Calculated properties

WMoO6 (#129) / DFT (PBE) (remark: doubtful: it includes the strain energy of another functional's geometry) / E_form: -2.03 eV atom⁻¹
Cd2MoSiO6 (#225) / DFT (PBEsol) / E_form: -1.63 eV atom⁻¹
TaWCrC (#164), P-3m1 ordered phase, 17% dissimilar pairs / MACE-MPA-0 (machine-learned potential) / E_form: 0.02 eV atom⁻¹
HfZrTi2N4 (#65) / DFT (PBE) / E_form: -1.69 eV atom⁻¹
HfTi5Si6 (#47) / DFT (PBE) (remark: doubtful: it includes the strain energy of another functional's geometry) / E_form: -0.50 eV atom⁻¹
In3As2Sb (#119) / r2SCAN meta-GGA (remark: doubtful: it includes the strain energy of another functional's geometry) / E_form: -0.32 eV atom⁻¹
YLuAl2O6 (I-42m) / DFT (PBE) / E_form: -3.25 eV atom⁻¹
Mg6S4TeSe (#146) / PBE+D3 / E_form: -1.36 eV atom⁻¹
Hf4Zr2C3N3 (Cm) / RPBE (remark: doubtful: it includes the strain energy of another functional's geometry) / E_form: -1.42 eV atom⁻¹
NiS (Fm-3m) / DFT (PBEsol) (remark: doubtful: it includes the strain energy of another functional's geometry) / E_form: -0.30 eV atom⁻¹; vs measured: NiS (α): formation enthalpy = -0.425 eV/atom
La7Ir3 (#186) / DFT (PBE) / E_form: -0.57 eV atom⁻¹
Fe3TlS3 (P63/m) / DFT (PBE) / E_form: -0.38 eV atom⁻¹
Hf3TiO8 (#38) / DFT (PBEsol) (remark: doubtful: it includes the strain energy of another functional's geometry) / E_form: -3.36 eV atom⁻¹
CuSnO2, sheet / SevenNet-0 (machine-learned potential) / E_form: -0.89 eV atom⁻¹
PtPdGeSi (Pmc21) / LAK (remark: doubtful: it includes the strain energy of another functional's geometry) / E_form: -0.38 eV atom⁻¹
Tl3BiV2O8 (#164) / PBE+U / E_form: -1.84 eV atom⁻¹
Mo4S3Te5 (#6) / PET-OMat-S (machine-learned potential) (remark: doubtful: it includes the strain energy of another functional's geometry) / E_form: -0.40 eV atom⁻¹
WTaSe3Te (#156) / r2SCAN+rVV10 / E_form: -0.58 eV atom⁻¹
Fe3CuZn4 (Im-3m) / PET-OMat-S (machine-learned potential) (remark: not the ground state) / E_form: 0.08 eV atom⁻¹
ZrTaW2Mo4 (#166) / PET-OMat-S (machine-learned potential) / E_form: -0.08 eV atom⁻¹
InAuB2C2 (P-3m1) / MACE-MPA-0 (machine-learned potential) (remark: doubtful: it includes the strain energy of another functional's geometry) / E_form: 0.38 eV atom⁻¹
Hf3VS8, isolated sheet / PET-OMat-S (machine-learned potential) / E_form: -1.35 eV atom⁻¹
Na2SO (#157) / SevenNet-0 (machine-learned potential) / E_form: -1.01 eV atom⁻¹
Ag2Au7Sn3 (#156) / DFT (PBEsol) / E_form: -0.05 eV atom⁻¹